Calculated properties

## NiCu6Au (P4/mmm), 197Au Mössbauer spectrum
r2SCAN meta-GGA results
quadrupole splitting (QS) at the Au site: -0.17 mm/s
Vzz at the Au nucleus: -1.64 ×10²¹ V/m²
asymmetry parameter of the electric field gradient at Au: 0.00

## Zr2Cr3Ir (Cmcm), Mössbauer hyperfine parameters of 193Ir
r2SCAN meta-GGA results
quadrupole splitting (QS) at the Ir site: -2.02 mm/s
Vzz at the Ir nucleus: -11.6 ×10²¹ V/m²
asymmetry parameter of the electric field gradient at Ir: 0.90

## EuIrSn2 (Cmcm), Mössbauer hyperfine parameters of 193Ir
r2SCAN meta-GGA results
quadrupole splitting (QS) at the Ir site: -1.69 mm/s
Vzz at the Ir nucleus: -9.76 ×10²¹ V/m²
asymmetry parameter of the electric field gradient at Ir: 0.89

## BaAuGa2Sn (Imm2), 197Au Mössbauer spectrum
r2SCAN meta-GGA results
quadrupole splitting (QS) at the Au site: 0.88 mm/s
Vzz at the Au nucleus: 7.41 ×10²¹ V/m²
asymmetry parameter of the electric field gradient at Au: 0.89

## Y3Au2Al7 (R-3m), Mössbauer hyperfine parameters of 197Au
r2SCAN meta-GGA results
quadrupole splitting (QS) at the Au site: -1.41 mm/s
Vzz at the Au nucleus: -13.2 ×10²¹ V/m²
asymmetry parameter of the electric field gradient at Au: 0.00

## TmAu3Al7 (R-3c), Mössbauer hyperfine parameters of 197Au
r2SCAN meta-GGA results
quadrupole splitting (QS) at the Au site: -0.70 mm/s
Vzz at the Au nucleus: -5.97 ×10²¹ V/m²
asymmetry parameter of the electric field gradient at Au: 0.83

## Pt4Au (Immm), 197Au Mössbauer spectrum
r2SCAN meta-GGA results
quadrupole splitting (QS) at the Au site: 0.13 mm/s
Vzz at the Au nucleus: 1.14 ×10²¹ V/m²
asymmetry parameter of the electric field gradient at Au: 0.64

## V2IrC (P6_3/mmc), Mössbauer hyperfine parameters of 193Ir
r2SCAN meta-GGA results
quadrupole splitting (QS) at the Ir site: -2.20 mm/s
Vzz at the Ir nucleus: -14.3 ×10²¹ V/m²
asymmetry parameter of the electric field gradient at Ir: 0.00

## In6IrCl10 (P-1), Mössbauer hyperfine parameters of 193Ir
r²SCAN+rVV10 results
quadrupole splitting (QS) at the Ir site: 4.52 mm/s
Vzz at the Ir nucleus: 29.2 ×10²¹ V/m²
asymmetry parameter of the electric field gradient at Ir: 0.11

## BaAu2Sn2 (I4/mmm), Mössbauer hyperfine parameters of 197Au
r2SCAN meta-GGA results
quadrupole splitting (QS) at the Au site: -0.52 mm/s
Vzz at the Au nucleus: -4.88 ×10²¹ V/m²
asymmetry parameter of the electric field gradient at Au: 0.00

## PtAu2Zn4 (Cmmm), 197Au Mössbauer spectrum
r2SCAN meta-GGA results
quadrupole splitting (QS) at the Au site: 1.31 mm/s
Vzz at the Au nucleus: 12.1 ×10²¹ V/m²
asymmetry parameter of the electric field gradient at Au: 0.35

## Pd14AuZn (Amm2), Mössbauer hyperfine parameters of 197Au
r2SCAN meta-GGA results
quadrupole splitting (QS) at the Au site: 0.90 mm/s
Vzz at the Au nucleus: 8.42 ×10²¹ V/m²
asymmetry parameter of the electric field gradient at Au: 0.25

## Nb2PtAu2 (Immm), Mössbauer hyperfine parameters of 197Au
r2SCAN meta-GGA results
quadrupole splitting (QS) at the Au site: -0.37 mm/s
Vzz at the Au nucleus: -3.25 ×10²¹ V/m²
asymmetry parameter of the electric field gradient at Au: 0.61

## AuSnTe (P213), 197Au Mössbauer spectrum
r²SCAN+rVV10 results
quadrupole splitting (QS) at the Au site: -0.26 mm/s
Vzz at the Au nucleus: -2.43 ×10²¹ V/m²
asymmetry parameter of the electric field gradient at Au: 0.00

## Ag5Au (P4/mmm), Mössbauer hyperfine parameters of 197Au
r2SCAN meta-GGA results
quadrupole splitting (QS) at the Au site: 0.51 mm/s
Vzz at the Au nucleus: 4.83 ×10²¹ V/m²
asymmetry parameter of the electric field gradient at Au: 0.00

## YIr3B (Pm-3m), 193Ir Mössbauer spectrum
r2SCAN meta-GGA results
quadrupole splitting (QS) at the Ir site: -1.48 mm/s
Vzz at the Ir nucleus: -9.61 ×10²¹ V/m²
asymmetry parameter of the electric field gradient at Ir: 0.00